Simulation summary

Within r2SCAN+rVV10 and r2SCAN, GeSeTe3Zr (space group Cmc21) (remark: signs depend on the cell's orientation) is found to have a piezoelectric stress coefficient (e15) of 0.17 C/m², a piezoelectric stress coefficient (e24) of 0.22 C/m², a piezoelectric stress coefficient (e31) of -0.08 C/m², a piezoelectric stress coefficient (e32) of 0.27 C/m² and a piezoelectric stress coefficient (e33) of 0.14 C/m². CdO2Zn (space group Cmc21) was studied in r²SCAN (remark: signs depend on the cell's orientation), where its piezoelectric stress coefficient (e15) equals 0.77 C/m², its piezoelectric stress coefficient (e24) equals -1.00 C/m², its piezoelectric stress coefficient (e31) equals 0.68 C/m², its piezoelectric stress coefficient (e32) equals -0.75 C/m² and its piezoelectric stress coefficient (e33) equals 0.14 C/m². Within r²SCAN, La3O24Y13 (space group C2) (remark: signs depend on the cell's orientation) is found to have a piezoelectric stress coefficient (e34) of 0.05 C/m² and a piezoelectric stress coefficient (e36) of 0.00 C/m². O2Rb2Sn (space group P212121) was studied in r²SCAN (remark: signs depend on the cell's orientation), where its piezoelectric stress coefficient (e14) equals -0.08 C/m², its piezoelectric stress coefficient (e25) equals -0.09 C/m² and its piezoelectric stress coefficient (e36) equals -0.05 C/m². Ruddlesden-Popper Ca3O7Ti2 was studied in r²SCAN (remark: signs depend on the cell's orientation), where its piezoelectric stress coefficient (e15) equals -0.05 C/m², its piezoelectric stress coefficient (e24) equals 3.56 C/m², its piezoelectric stress coefficient (e31) equals -0.21 C/m², its piezoelectric stress coefficient (e32) equals 1.96 C/m² and its piezoelectric stress coefficient (e33) equals 4.41 C/m². CaLaMnCrO6 (space group Pc) was studied in r2SCAN+U and HSE06 (remark: signs depend on the cell's orientation), where its piezoelectric stress coefficient (e11) equals 0.28 C/m², its piezoelectric stress coefficient (e12) equals -0.12 C/m², its piezoelectric stress coefficient (e13) equals -0.25 C/m², its piezoelectric stress coefficient (e15) equals -0.05 C/m², its piezoelectric stress coefficient (e24) equals 0.04 C/m² and its piezoelectric stress coefficient (e26) equals 0.00 C/m². Within r2SCAN+rVV10 and r2SCAN, S3SeW2 (space group Pm) (remark: signs depend on the cell's orientation) is found to have a piezoelectric stress coefficient (e31) of -0.02 C/m², a piezoelectric stress coefficient (e32) of -0.01 C/m², a piezoelectric stress coefficient (e33) of -0.05 C/m² and a piezoelectric stress coefficient (e35) of 0.00 C/m². Ag2MgSnTe4 (space group I-42m) was studied in r2SCAN+rVV10 and r2SCAN (remark: signs depend on the cell's orientation), where its piezoelectric stress coefficient (e14) equals -0.09 C/m² and its piezoelectric stress coefficient (e36) equals -0.10 C/m². Within r2SCAN+rVV10 and r2SCAN, Ag2HgSe2SiTe2 (space group C2) (remark: signs depend on the cell's orientation) is found to have a piezoelectric stress coefficient (e34) of 0.58 C/m² and a piezoelectric stress coefficient (e36) of -0.44 C/m². Within r2SCAN+rVV10 and r2SCAN, AlGaSe2Te2Zn (space group P1) (remark: signs depend on the cell's orientation) is found to have a piezoelectric stress coefficient (e31) of 0.01 C/m², a piezoelectric stress coefficient (e32) of -0.01 C/m², a piezoelectric stress coefficient (e33) of 0.00 C/m², a piezoelectric stress coefficient (e34) of 0.01 C/m², a piezoelectric stress coefficient (e35) of 0.02 C/m² and a piezoelectric stress coefficient (e36) of -0.07 C/m². KSe3 (space group C2) was studied in r2SCAN+rVV10 and r2SCAN (remark: signs depend on the cell's orientation), where its piezoelectric stress coefficient (e34) equals 0.12 C/m² and its piezoelectric stress coefficient (e36) equals 0.07 C/m². Within r2SCAN+rVV10 and PBEsol+U, FeIn2Se3Te (space group P1) (remark: signs depend on the cell's orientation) is found to have a piezoelectric stress coefficient (e31) of -0.02 C/m², a piezoelectric stress coefficient (e32) of 0.02 C/m², a piezoelectric stress coefficient (e33) of 0.01 C/m², a piezoelectric stress coefficient (e34) of -0.02 C/m², a piezoelectric stress coefficient (e35) of -0.03 C/m² and a piezoelectric stress coefficient (e36) of 0.19 C/m². Within r²SCAN, AlBaGaO4 (space group C2) (remark: signs depend on the cell's orientation) is found to have a piezoelectric stress coefficient (e34) of 0.14 C/m² and a piezoelectric stress coefficient (e36) of 0.18 C/m². Within r2SCAN+rVV10 and r2SCAN, Ag2CdS4Sn (space group Pmn21) (remark: signs depend on the cell's orientation) is found to have a piezoelectric stress coefficient (e15) of -0.20 C/m², a piezoelectric stress coefficient (e24) of -0.23 C/m², a piezoelectric stress coefficient (e31) of -0.20 C/m², a piezoelectric stress coefficient (e32) of -0.27 C/m² and a piezoelectric stress coefficient (e33) of 0.48 C/m². Sc4Zr3O12 (scandium zirconate) (space group P1) was studied in r²SCAN (remark: signs depend on the cell's orientation), where its piezoelectric stress coefficient (e11) equals 0.02 C/m², its piezoelectric stress coefficient (e12) equals -0.03 C/m², its piezoelectric stress coefficient (e13) equals 0.03 C/m², its piezoelectric stress coefficient (e14) equals -0.01 C/m², its piezoelectric stress coefficient (e15) equals -0.06 C/m² and its piezoelectric stress coefficient (e16) equals 0.00 C/m². AsKSe2 (space group Cc) was studied in r2SCAN+rVV10 and r2SCAN (remark: signs depend on the cell's orientation), where its piezoelectric stress coefficient (e11) equals 0.13 C/m², its piezoelectric stress coefficient (e12) equals -0.02 C/m², its piezoelectric stress coefficient (e13) equals 0.05 C/m², its piezoelectric stress coefficient (e15) equals -0.05 C/m², its piezoelectric stress coefficient (e24) equals 0.04 C/m² and its piezoelectric stress coefficient (e26) equals 0.04 C/m². Within r2SCAN+rVV10 and r2SCAN, AsBaMgPSr (space group Cmc21) (remark: signs depend on the cell's orientation) is found to have a piezoelectric stress coefficient (e15) of 0.08 C/m², a piezoelectric stress coefficient (e24) of 0.29 C/m², a piezoelectric stress coefficient (e31) of -0.01 C/m², a piezoelectric stress coefficient (e32) of 0.45 C/m² and a piezoelectric stress coefficient (e33) of -0.69 C/m². ZrTe5 (zirconium pentatelluride) (space group Cm) was studied in r2SCAN+rVV10 and r2SCAN (remark: signs depend on the cell's orientation), where its piezoelectric stress coefficient (e31) equals 0.44 C/m², its piezoelectric stress coefficient (e32) equals 0.08 C/m², its piezoelectric stress coefficient (e33) equals 0.18 C/m² and its piezoelectric stress coefficient (e35) equals -0.05 C/m². Within r²SCAN, GeKNaO3 (space group Pna21) (remark: signs depend on the cell's orientation) is found to have a piezoelectric stress coefficient (e15) of -0.29 C/m², a piezoelectric stress coefficient (e24) of 0.09 C/m², a piezoelectric stress coefficient (e31) of -0.24 C/m², a piezoelectric stress coefficient (e32) of 0.31 C/m² and a piezoelectric stress coefficient (e33) of -1.04 C/m². Within r²SCAN, MoO7TeZn2 (space group P21) (remark: signs depend on the cell's orientation) is found to have a piezoelectric stress coefficient (e14) of 0.32 C/m², a piezoelectric stress coefficient (e16) of -0.07 C/m², a piezoelectric stress coefficient (e21) of 0.11 C/m², a piezoelectric stress coefficient (e22) of -0.13 C/m², a piezoelectric stress coefficient (e23) of 0.23 C/m² and a piezoelectric stress coefficient (e25) of 0.21 C/m². Within r²SCAN, Nb2O13Se4 (space group Pc) (remark: signs depend on the cell's orientation) is found to have a piezoelectric stress coefficient (e31) of -0.01 C/m², a piezoelectric stress coefficient (e32) of 0.01 C/m², a piezoelectric stress coefficient (e33) of 0.37 C/m² and a piezoelectric stress coefficient (e35) of 0.04 C/m². Au3La3Sb4 (space group I-43d) was studied in r2SCAN+rVV10 and r2SCAN (remark: signs depend on the cell's orientation), where its piezoelectric stress coefficient (e14) equals -0.45 C/m². Within r²SCAN, tetragonal silver gallium sulfide (remark: signs depend on the cell's orientation) is found to have a piezoelectric stress coefficient (e14) of 0.32 C/m² and a piezoelectric stress coefficient (e36) of 0.12 C/m². Within r²SCAN, Li2SeO4·H2O (space group P21) (remark: signs depend on the cell's orientation) is found to have a piezoelectric stress coefficient (e34) of 0.14 C/m² and a piezoelectric stress coefficient (e36) of 0.00 C/m².